First-principles data

V3Mo3Ge2 (R32)
functional: r²SCAN
absolute value of the nuclear quadrupole coupling constant of molybdenum: 4.01 MHz
highest nuclear quadrupole resonance frequency of molybdenum: 1.20 MHz
Ge-site Vzz: 0.32 ×10²¹ V/m²
(Vxx − Vyy)/Vzz at the Ge site: 0.00
absolute value of the nuclear quadrupole coupling constant of germanium: 1.52 MHz
highest nuclear quadrupole resonance frequency of germanium: 0.253 MHz